First-principles data

We ran r2SCAN+rVV10 on one K atom on unsupported monolayer h-BN with one missing B atom (at its adsorption site) (remark: this method missed its lab check) and found that its d⊥ from the sheet mid-plane is 2.33 Å.
When the fragmentation of the adsorbed Al(acac)Cl complex into surface-bound AlCl and acac species on NiAl(110) terminated by a layer of aluminum and nickel atoms (acac: acetylacetonate) is calculated with harmonic transition-state theory on r2SCAN+rVV10//rev-vdW-DF2 (remark: the same calculation in rev-vdW-DF2 missed its lab check on barriers), the log10 kf(200 °C) in s⁻¹ is -5.0, the log10 kf(300 °C) in s⁻¹ is -1.8, the log10 kf(400 °C) in s⁻¹ is 0.4 and the log10 kb (s⁻¹ per site, unit coverages) at 300 °C is 7.0.
When the reaction CH3CH2CH3* → CH3CH2CH2* + H* on Ir(111) is calculated with RPBE//rev-vdW-DF2 (remark: the reactant is unbound in this method, so this means little), the activation energy from the adsorbed reactant is 0.88 eV.
We ran r²SCAN on an O atom (bonded to 1 In, 1 Ga and 2 Zn; 3.89 Å from the defect) at interstitial H (charge +1; as a hydroxyl; nearest metals In at 2.5 Å, In at 2.7 Å, In at 2.7 Å, Zn at 2.7 Å and Ga at 2.7 Å) in amorphous InGaZnO4 (cooled at 3 K/ps) (remark: such values missed their lab check; a learned potential made the glass) and found that its ¹⁷O quadrupolar coupling constant C_Q is 3.16 MHz and its η (EFG) is 0.74.
When the band of the antisymmetric C-H stretch of CH3 bonded to O (2 modes per cell) at the reacting site before the step OMe* + H* → MeOH (earlier: MeOH dissociates at a bond to H) on adsorbate-free Ru(0001) (cell area 1.0 nm²) is calculated with PBEsol (remark: not checked against measurements), the out-of-plane IR intensity per cell is 0.0 km/mol.
When the complex formed by an Au substitutional and a C substitutional in diamond cubic silicon (Fd3̄m, cubic) (charge -1, spin 1, about C3v symmetry, nucleus: Si with 3 Si at 2.35 Å and 1 Au at 2.47 Å, 2.47 Å from the atom with the most spin, mean of 3 alike) is calculated with HSE06 (remark: the isotropic part lacks core polarization), the Fermi-contact hyperfine coupling a for silicon-29 is -95.3 MHz and the A_dip(²⁹Si) (A∥ = A_iso + 2A_dip) is -14.5 MHz.
We ran DD-PBE0 on HSE06 geometries on interstitial F next to interstitial H in wurtzite GaN (P63mc) (charge +1, spin 1/2, about C1 symmetry, nucleus: N with 1 H at 1.02 Å and 2 Ga at 1.89 to 1.90 Å, with the most spin) (remark: a lower, rearranged state exists) and found that its isotropic ¹⁴N hfcc is 32.9 MHz, its dipolar hyperfine coupling T of ¹⁴N (A∥ = A_iso + 2T) is 40.3 MHz, its ¹⁴N quadrupole coupling constant e²qQ/h is 2.84 MHz and its spin density integrated over the atom's Voronoi cell is 0.715 electrons.
We ran harmonic transition-state theory on rev-vdW-DF2 on H₂* → 2 H* on N(CH₃)₂-precovered Mo(110) (4.5 N(CH₃)₂/nm²) (surface cell area 1.12 nm²) (remark: this method missed its lab check on clean surfaces' barriers; it may split as it lands; the layer rearranges into a higher form than its reference, and a lower one may exist; no saddle, as the path falls straight to the products) and found that its log10 kf(200 °C) in s⁻¹ is 10.5, its log10 kf(300 °C) in s⁻¹ is 10.4 and its log10 kf(400 °C) in s⁻¹ is 10.3.
When dissociative electron ionisation of an isolated BiO molecule into Bi⁺, neutral O and 2 outgoing electrons is calculated with PBE0-D3(BJ)//ωB97X-D3(BJ) (remark: not checked against measurements; an atom's spin-orbit lowering may be too small), the Eth (thermochemical, 0 K) is 10.82 eV.
When the reaction O-H* + HfCp(NMe2)3 → O-Hf(C5H5)(NMe2)2* + HNMe2 (HfCp(NMe2)3 = (cyclopentadienyl)tris(dimethylamido)hafnium) on methylated amorphous SiO₂ with 2.8 × 10¹⁴ Si-CH₃/cm² and 1.4 × 10¹⁴ OH/cm² (SiOCH model) (1.45 nm² supercell) is calculated with r2SCAN+rVV10 (remark: one patch of a glass that a learned potential made; the slab may have a lower form), the Bader atomic charge of the O atom taking part in the reaction, at the transition state is -1.55 e, the Bader atomic charge of the H atom taking part in the reaction, at the transition state is 0.60 e, the Bader atomic charge of the Hf atom taking part in the reaction, at the transition state is 2.35 e and the Bader atomic charge of the N atom taking part in the reaction, at the transition state is -1.25 e.
We ran a collision-limit estimate on PBE0-D3(BJ) on the gas-phase reaction BiCl2(hmds) → BiCl2 + hmds (hmds: bis(trimethylsilyl)amido) (remark: not checked against measurements) and found that its upper-limit estimate of log10(k∞ / s⁻¹) at T = 200 °C is -7.4, its upper-limit estimate of log10(k∞ / s⁻¹) at T = 300 °C is -2.5 and its upper-limit estimate of log10(k∞ / s⁻¹) at T = 400 °C is 1.0.
We ran PBEsol + Landauer transport on the hcp Re twin boundary with twin plane (213̄1) (remark: the same calculation in r2SCAN missed its lab check) and found that its resistance–area product (RA) is 1.43 fΩ m², its mean electron reflection probability is 62.5 % and its Landauer conductance per unit cross-sectional area is 0.4382 ×10¹⁵ S/m².
We ran B2GP-PLYP-D3(BJ)//ωB97X-D3(BJ) on the gas-phase dissociation SnCl3I → SnCl2I + Cl (remark: not checked against measurements) and found that its bond dissociation energy (BDE) at 0 K is 3.42 eV.
When reacted O2 (split into 2 × O (on Ta)) on bare, distorted (100) surface of cubic TaN (surface coverage 0.65 nm⁻²) is calculated with r2SCAN on r2SCAN+rVV10 geometries (remark: the thin slab distorts; the surface is metastable, as it has a lower form; other products may be lower), the adsorbate-modified work function is 4.03 eV.
When a neutral Kr atom interacting with a neutral Zr atom in vacuum (vs. Ecm, classical scattering on the repulsive part of V(r), lowest state found) is calculated with scalar-relativistic Hartree-Fock (remark: not checked against measurements), the momentum-transport cross section for collisions at 100 eV is 5.20 Å², the momentum-transport cross section for collisions at 300 eV is 3.10 Å², the momentum-transport cross section for collisions at 1000 eV is 1.58 Å² and the momentum-transport cross section for collisions at 3000 eV is 0.829 Å².
When gaseous AsH2(SH)⁻ (doublet, anion of: (sulfanyl)arsine) is calculated with ωB97X-D3(BJ), the r(As-H) (center to ligand) is 1.521 Å, the distance between the arsenic and sulfur atoms is 2.884 Å, the bond angle ∠(H–As–H) is 92 ° and the H–As–S interatomic angle is 88 °.
We ran r2SCAN + Boltzmann transport with a constant relaxation time on TlSr₂CaCu₂O₇ (P4/mmm, tetragonal) (DFT-r2SCAN optimised crystal structure) (remark: this method missed its lab check on Hall coefficients for a constant mean free path; a component's sign depends on the scattering that is assumed; so anisotropic that a polycrystal's value can lie far from the mean) and found that its ordinary Hall coefficient R0 at 295 K in a weak field parallel to a (negative for electron-like carriers) is -20.6 ×10⁻¹⁰ m³/C, its ordinary weak-field Hall coefficient at 295 K with the field along the c axis (negative for electron-like carriers) is 2.91 ×10⁻¹⁰ m³/C and its ordinary RH at 295 K (low-field limit, directional average, negative if electron-like) is -12.8 ×10⁻¹⁰ m³/C.
When the reaction of 2 RuCl₄(g) with 14 SiH₂I₂(g) to give Ru₂Si₃(s), 7 SiI₄(g), 4 SiCl₂(g) and 14 H₂(g) is calculated with RPBE//rev-vdW-DF2 (remark: this method missed its lab check, putting depositions too far uphill), the electronic reaction energy ΔEr is -5.85 eV, the Gibbs free energy of reaction at 200 °C and 1 bar partial pressure of each gas is -10.17 eV, the Gibbs free energy of reaction at 300 °C and 1 bar partial pressure of each gas is -10.95 eV and the Gibbs free energy of reaction at 400 °C and 1 bar partial pressure of each gas is -11.76 eV.
We ran r2SCAN+rVV10//rev-vdW-DF2 on Ni(CO)₄(g) = Ni(s) + 4 CO(g) (remark: this method missed its lab check, putting depositions too far uphill) and found that its electronic reaction energy ΔEr is 2.96 eV, its Gibbs free energy of reaction at 200 °C and 1 bar partial pressure of each gas is 0.81 eV, its Gibbs free energy of reaction at 300 °C and 1 bar partial pressure of each gas is 0.40 eV and its Gibbs free energy of reaction at 400 °C and 1 bar partial pressure of each gas is 0.00 eV.
We ran r2SCAN with spin–orbit coupling on Pd₅Cu₅B₂ (F4̄3m, cubic) (DFT-r2SCAN optimised crystal structure) and found that its areal ballistic conductance for transport normal to the (001) plane is 0.315 ×10¹⁵ S/m², its areal ballistic conductance for transport normal to the (110) plane is 0.334 ×10¹⁵ S/m² and its areal ballistic conductance for transport normal to the (111) plane is 0.336 ×10¹⁵ S/m².
We ran PBEsol on rescaled r2SCAN geometries on one Ar atom captured by the N monovacancy in TiN (titanium nitride) (Fm3̄m, cubic) (Ar coordinated by 6 Ti and 12 N) (remark: not checked against measurements; the small cell strains the interstitial, raising its energy) and found that its ZPE-uncorrected E_bind(Ar_i–vacancy) with attraction taken as positive is 6.34 eV and its Ar–vacancy binding energy (relative to interstitial Ar, positive for attraction, with r2SCAN ZPE correction) is 6.34 eV.
We ran r2SCAN-D4/SMD//B3LYP-D4 on Ga–O scission by HCl(aq) in a cluster model of In, Ga, Zn or Sn oxide such as IGZO or ITO (Ga(OH)₂(H₂O)–OZn(OH)(H₂O)₂) (route starting with metal binding of the new group, in 1 M pre-associated etchant with 3 extra explicit solvent waters) (remark: this method missed its lab check; the metal has fewer neighbors than in many solids, so may react far more easily than its film; the metal may hold too few waters; ωB97M-V's barriers on metals are below measured ones; forms with a further bridge, which can be much lower, were left out) and found that its largest free energy barrier at 25 °C measured from the reactants or any preceding minimum is 37.7 kJ/mol and its log10 of the per-bond transition state theory rate in s⁻¹ at 25 °C with 1 M preformed etchant complex is 6.2.
We ran r²SCAN on an N dangling bond (back-bonded to two Si) near the nitrided SiO₂/Si(110) interface (0.3 Å into the amorphous SiO2 from interface 2, total charge 0, reaction: N• + H2 → N-H + H) (remark: one path at one site in one model; the released atom ends up bonded, not free; only H's modes are counted; not checked against measurements) and found that its ZPE correction to the forward barrier (H) is -0.094 eV, its ZPE correction to Ea,fwd with D in place of H is -0.066 eV, its ΔZPE of the reverse barrier with hydrogen is -0.238 eV, its ΔZPE of the reverse barrier with deuterium is -0.168 eV, its zero-point vibrational energy (ZPVE) correction to the energy of reaction, with H is 0.144 eV and its ZPE correction to the reaction energy (D) is 0.102 eV.
We ran PBE0-D3(BJ)//ωB97X-D3(BJ) (ωB97X-V for some structures) on the gas-phase oxidative addition Ru(C6H6) + HCl → RuH(C6H6)Cl (remark: the same calculation in ωB97M-V missed its lab check on activation energies; spin-contaminated) and found that its enthalpy of activation at 298 K (singlet pathway, from separated reactants) is -11.0 kJ/mol.
When the reaction N-H* + Ru(EtCp)2 → N-Ru(EtCp)* + EtCpH (Ru(EtCp)2 = bis(ethylcyclopentadienyl)ruthenium) at a full inhibitor layer of benzoic acid (bound by PhCOOH + NH2* → C7H5O2* + NH3; 4.3 per nm²) on amorphous Si3N4 with 4.3 NH2 and 4.3 NH per nm² (1.16 nm² cell, gas at 10 Pa) is calculated with transition-state theory on optB88-vdW//r2SCAN+rVV10 (remark: not checked against measurements; from a constrained structure, not a true saddle; its edge-sharing tetrahedra may be unusually reactive; one patch of a glass that a learned potential made; the slab has a lower form; with estimated vibrations), the activation energy of the reaction from the adsorbed state, from the local Arrhenius slope at 250 °C is 9.89 eV, the log k (base 10, k in s⁻¹) for the surface reaction from the adsorbed state at 250 °C is -82.3 and the log10 of the probability of reaction per gas-surface collision at 250 °C is -92.8.
We ran RPBE//rev-vdW-DF2 on the reaction cyclo[C(CCH2)CCHCHCH]* → cyclo[CCCHCHCH]* + CH2C* on Si-terminated NiSi2(111) and found that its activation energy from the adsorbed reactant is 1.63 eV.
When MoSi2-type Hf₂Cu is calculated with PBEsol + Boltzmann transport with electron-phonon scattering (remark: the same calculation in r2SCAN missed its lab check), the phonon-limited electrical resistivity along a at 295 K is 22.4 μΩ cm, the phonon-limited electrical resistivity along c at 295 K is 30.0 μΩ cm, the phonon-limited electrical resistivity at 295 K from the direction-averaged conductivity is 24.5 μΩ cm and the λ_mfp at 295 K, from ρλ/ρe-ph is 6.96 nm.
When tetragonal (P42/nmc) Hf0.5Zr0.5O2 with Ce on 37.5% of the cation sites (stress-free, one quasi-random Ce12Hf10Zr10O64 cell) is calculated with PBEsol (remark: the same calculation in r2SCAN+rVV10 missed its lab check), the mean static dielectric constant at fixed strain is 45.1, the lowest principal low-frequency permittivity at constant strain, electronic plus ionic is 30.2, the intermediate principal low-frequency dielectric constant at constant strain, ionic plus electronic is 42.0 and the largest principal static dielectric constant at fixed strain is 63.0.
When an O atom (bonded to 3 In and 1 Ga at 1.92 to 2.41 Å) in a-InGaZnO (In:Ga:Zn = 5:1:3) (no defects, quench #3) is calculated with LAK on r2SCAN geometries (remark: such values missed their lab check; a learned potential made the glass), the ¹⁷O quadrupolar coupling constant C_Q is -1.96 MHz.
When the TaCl₂⁻ + F dissociation channel of electron attachment to an isolated TaFCl₂ molecule is calculated with r2SCAN-D4//ωB97X-D3(BJ) (remark: not checked against measurements; a ground state's spin is unsure), the Eth (thermochemical, 0 K) is 5.28 eV.
We ran rev-vdW-DF2 with HSE06 band edges on interstitial Al in WO₃ (tungsten trioxide) (P2₁/c, monoclinic) (Δμi = 0 for all elements, relative to the elemental phases) (remark: a lower state may be missing; not checked against measurements) and found that its midgap formation energy is -6.86 eV and its lowest-formation-energy charge state at midgap is 3 e.
When the gas-phase dissociation MeCpH → C5H5 (SMILES [C]1=CC=CC1) + CH3 (parent molecule: 1-methylcyclopentadiene) is calculated with CCSD(T)//ωB97X-D3(BJ) (remark: not checked against measurements), the bond dissociation energy (BDE) at 0 K is 4.57 eV.